Computed values

We ran r²SCAN on Sc2Ta2C3 (space group C2/m) and found that its stiffness coefficient c46 is 14.7 GPa.
We ran r²SCAN on Zr4AuC2 (space group Cmcm) and found that its stiffness coefficient c44 is 74.2 GPa, its stiffness coefficient c55 is 102 GPa and its stiffness coefficient c66 is 120 GPa.
We ran r²SCAN on LaBiO4 (space group P21/c) and found that its stiffness coefficient c44 is 73.3 GPa, its stiffness coefficient c55 is 40.8 GPa, its stiffness coefficient c66 is 42.3 GPa, its stiffness coefficient c15 is 10.7 GPa, its stiffness coefficient c25 is 10.1 GPa and its stiffness coefficient c35 is -1.5 GPa.
We ran r²SCAN on IrPt5 (space group Cmmm) and found that its stiffness coefficient c44 is 88.9 GPa, its stiffness coefficient c55 is 96.5 GPa and its stiffness coefficient c66 is 86.4 GPa.
We ran r²SCAN on LaBS3 (space group P21/m) and found that its stiffness coefficient c11 is 91.4 GPa, its stiffness coefficient c12 is 24.8 GPa, its stiffness coefficient c13 is 24.5 GPa, its stiffness coefficient c22 is 159 GPa, its stiffness coefficient c23 is 16.6 GPa and its stiffness coefficient c33 is 58.3 GPa.
When BiInS3 (space group Ama2) is calculated with r²SCAN+rVV10 (remark: elastically unstable), the stiffness coefficient c44 is -9.8 GPa, the stiffness coefficient c55 is 27.3 GPa and the stiffness coefficient c66 is 17.2 GPa.
We ran r²SCAN on Y4Si7 (space group C2/m) and found that its stiffness coefficient c46 is 5.0 GPa.
When C22H30N2O12 (space group P-1) is calculated with r²SCAN+rVV10, the stiffness coefficient c45 is 6.7 GPa, the stiffness coefficient c46 is -0.2 GPa and the stiffness coefficient c56 is -1.2 GPa.